First-principles data

According to r2SCAN meta-GGA, Ti2TaMo3 in #65 has a 11 component of the elastic stiffness tensor in Voigt notation of 245 GPa, a 12 component of the elastic stiffness tensor in Voigt notation of 196 GPa, a 13 component of the elastic stiffness tensor in Voigt notation of 163 GPa, a 22 component of the elastic stiffness tensor in Voigt notation of 221 GPa, a 23 component of the elastic stiffness tensor in Voigt notation of 160 GPa and a 33 component of the elastic stiffness tensor in Voigt notation of 273 GPa.

According to r2SCAN meta-GGA, HfAuZn11 in #12 has a 11 component of the elastic stiffness tensor in Voigt notation of 165 GPa, a 12 component of the elastic stiffness tensor in Voigt notation of 79.4 GPa, a 13 component of the elastic stiffness tensor in Voigt notation of 84.9 GPa, a 22 component of the elastic stiffness tensor in Voigt notation of 178 GPa, a 23 component of the elastic stiffness tensor in Voigt notation of 85.9 GPa and a 33 component of the elastic stiffness tensor in Voigt notation of 176 GPa.

At the r2SCAN+rVV10 level, Tl2SiSe3 in #2 shows a 45 component of the elastic stiffness tensor in Voigt notation of 2.6 GPa, a 46 component of the elastic stiffness tensor in Voigt notation of -0.8 GPa and a 56 component of the elastic stiffness tensor in Voigt notation of -3.2 GPa.

According to r2SCAN meta-GGA, BaIn in Cmcm has a 11 component of the elastic stiffness tensor in Voigt notation of 50.8 GPa, a 12 component of the elastic stiffness tensor in Voigt notation of 10.0 GPa, a 13 component of the elastic stiffness tensor in Voigt notation of 10.2 GPa, a 22 component of the elastic stiffness tensor in Voigt notation of 42.7 GPa, a 23 component of the elastic stiffness tensor in Voigt notation of 19.6 GPa and a 33 component of the elastic stiffness tensor in Voigt notation of 42.7 GPa.

According to r2SCAN meta-GGA, Cu2AgZn8 in #12 has a 11 component of the elastic stiffness tensor in Voigt notation of 166 GPa, a 12 component of the elastic stiffness tensor in Voigt notation of 99.0 GPa, a 13 component of the elastic stiffness tensor in Voigt notation of 60.4 GPa, a 22 component of the elastic stiffness tensor in Voigt notation of 132 GPa, a 23 component of the elastic stiffness tensor in Voigt notation of 99.9 GPa and a 33 component of the elastic stiffness tensor in Voigt notation of 176 GPa.

According to r2SCAN meta-GGA, MnSn in #191 has a 11 component of the elastic stiffness tensor in Voigt notation of 129 GPa, a 12 component of the elastic stiffness tensor in Voigt notation of 34.0 GPa, a 13 component of the elastic stiffness tensor in Voigt notation of 23.5 GPa, a 33 component of the elastic stiffness tensor in Voigt notation of 149 GPa and a 44 component of the elastic stiffness tensor in Voigt notation of 43.7 GPa.

At the r2SCAN meta-GGA level, Y3NiRu2 in #123 shows a 11 component of the elastic stiffness tensor in Voigt notation of 204 GPa, a 12 component of the elastic stiffness tensor in Voigt notation of 60.9 GPa, a 13 component of the elastic stiffness tensor in Voigt notation of 62.9 GPa, a 33 component of the elastic stiffness tensor in Voigt notation of 190 GPa, a 44 component of the elastic stiffness tensor in Voigt notation of 38.3 GPa and a 66 component of the elastic stiffness tensor in Voigt notation of 39.9 GPa.

According to r2SCAN meta-GGA, BaMg2RhIn in #123 has a 11 component of the elastic stiffness tensor in Voigt notation of 107 GPa, a 12 component of the elastic stiffness tensor in Voigt notation of 20.8 GPa, a 13 component of the elastic stiffness tensor in Voigt notation of 11.9 GPa, a 33 component of the elastic stiffness tensor in Voigt notation of 163 GPa, a 44 component of the elastic stiffness tensor in Voigt notation of 14.0 GPa and a 66 component of the elastic stiffness tensor in Voigt notation of 19.7 GPa.